DFT results

formula & symmetry & case & method & remark & formation energy [eV atom⁻¹] & measured \\
\hline
Pb0.933Ag0.067Te & Fm-3m & random alloy & r2SCAN+rVV10 & - & -0.4 & - \\
ZrO2 & No. 29 & - & r2SCAN & - & -3.7 & ZrO2 (phase not stated): formation enthalpy -1098.2 kJ/mol \\
α-SrSiO3 & No. 15 & - & r2SCAN & - & -3.3 & formation enthalpy -371.2 kcal/mol (single crystal, 298 K) \\
CaTi4O8 & No. 2 & - & r2SCAN+U & - & -3.2 & - \\
Ni0.75Co0.25Si & No. 198 & statistically disordered mixed crystal & r2SCAN & - & -0.4 & - \\
V1.333Ti3.667Se4 & No. 87 & statistically disordered mixed crystal & r2SCAN & - & -1.1 & - \\
MnV3(PO4)4 & No. 6 & - & r2SCAN & - & -2.5 & - \\
orthorhombic Y2TiO5 & Pnma & - & r2SCAN & - & -3.7 & - \\
BaMo0.5Zr0.5(PO4)2 & No. 2 & statistically disordered mixed crystal & r2SCAN+U & - & -2.9 & - \\
BeSnAsP & No. 9 & - & r2SCAN & - & -0.3 & - \\
Ta1.5Ti1.5Ge & No. 82 & statistically disordered mixed crystal & r2SCAN & - & -0.4 & - \\
magnetoplumbite-type SrAl12O19 & - & - & r2SCAN & - & -3.3 & - \\
La3YO6 & No. 148 & - & r2SCAN & - & -3.7 & - \\
Zr0.25Ti0.75 & No. 194 & statistically disordered mixed crystal & r2SCAN & - & 0.1 & - \\
S4I2O15 & No. 1 & - & r2SCAN+rVV10 & - & -1.0 & - \\
La2Fe2I & No. 194 & - & r2SCAN+rVV10 & - & -0.4 & - \\
majindeite (Mg2Mo3O8) & - & - & r2SCAN & - & -2.4 & - \\
BaCoGe & No. 129 & - & r2SCAN+rVV10 & - & -0.4 & - \\
AgGa0.5Al0.5Se2 & No. 122 & statistically disordered mixed crystal & r2SCAN & - & -0.6 & - \\
BaNi2V2O8 & No. 148 & - & r2SCAN+U & - & -2.3 & - \\
Pb0.745Sn0.255S & Fm-3m & random alloy & r2SCAN+rVV10 & - & -0.6 & - \\
Ba2Al & No. 12 & - & r2SCAN+rVV10 & - & -0.1 & - \\
Ga0.25B0.75N & No. 194 & statistically disordered mixed crystal & r2SCAN+rVV10 & The cell didn't keep the structure that is given, since its atoms moved up to 1.3 Å from their sites, so its values are those of a distorted form & -1.0 & - \\
BaAgP0.5Bi0.5 & No. 194 & statistically disordered mixed crystal & r2SCAN+rVV10 & - & -0.8 & - \\
Sc5Si2.25Sn0.75 & No. 193 & statistically disordered mixed crystal & r2SCAN & - & -0.8 & - \\
Nb0.75Ti2.25B4 & Immm & random alloy & r2SCAN & - & -1.0 & - \\
BiF5 & No. 87 & - & r2SCAN+rVV10 & - & -2.0 & - \\
Heusler Fe2VGa & - & - & r2SCAN & - & -0.2 & - \\
tetragonal CeC2 & No. 139 & - & r2SCAN & - & -0.3 & formation enthalpy -97.1 kJ/mol (tetragonal, 298 K) \\
Gd2TiSnO7 & No. 227 & statistically disordered mixed crystal & r2SCAN & - & -3.2 & - \\
Ca0.75Ba0.25MoO4 & No. 88 & statistically disordered mixed crystal & r2SCAN & - & -2.7 & - \\
V0.75Pd0.25F3 & C2/c & random alloy & r2SCAN+U & - & -2.8 & - \\